Simulation summary

Within PBEsol, KNaGe2H6 (space group Pm) (remark: without LO-TO splitting) is found to have a highest phonon wavenumber at q = 0 (without LO–TO splitting) of 1714 1/cm.
Within GFN1-xTB (tight binding), Ga3BP4 (space group Pmm2) (remark: without LO-TO splitting) is found to have a highest phonon wavenumber at q = 0 (without LO–TO splitting) of 551 1/cm.
VPt (space group P4/mmm) (+4.5% biaxial strain in the (100) plane, other dimensions held) was studied in HSE12s (remark: without LO-TO splitting), where its highest phonon wavenumber at q = 0 (without LO–TO splitting) equals 185 1/cm.
CaHgBr2 (space group R-3m) was studied in LDA (remark: without LO-TO splitting), where its highest phonon wavenumber at q = 0 (without LO–TO splitting) equals 247 1/cm.